(110)-oriented orthorhombic BC2N surface (P2221), 10.2 Å film by HSE06@PBE => calculated VBM–CBM gap 1.22 eV [experimental value: bulk BC2N (phase not stated): band gap = 2.0 eV]
trigonal TaMoS2Se2 (P3m1), neutral Se_Mo center, 24-atom cell by PBE+D3(BJ) => average outward relaxation of the first-neighbor shell around the defect 0.109 Å, largest displacement magnitude among host-lattice atoms 0.216 Å
(110)-oriented orthorhombic PdNiGeSi surface (Pmm2), 4.6 Å film by PBEsol => mean nearest-neighbour distance 2.408 Å, film thickness (nucleus to nucleus) 2.554 Å, shortest interatomic contact 2.362 Å
(11-20)-oriented rhombohedral Ga5P2As3 surface (R3m), 7.9 Å film by PBE+D3(BJ) (remark: doubtful: it includes the strain energy of another functional's geometry) => surface energy γ 0.86 J m⁻²
intermetallic Hf2Au, (110) film, about 9 Å thick, with Zn for the outermost Au by PBEsol => calculated VBM–CBM gap 0.00 eV
monoclinic titanium platinum silicide (TiPt3Si4) (Pm) by PBEsol => DOS within ~0.4 eV of E_F 0.497 states/eV per atom
trigonal cadmium zinc telluride (CdZnTe2) (P3m1), (11-20) surface, 8.8 Å film by r2SCAN => calculated VBM–CBM gap 2.24 eV
Sc2GaN3 (P-3m1) by SevenNet-0 (machine-learned potential) => V/N 10.8 A^3/atom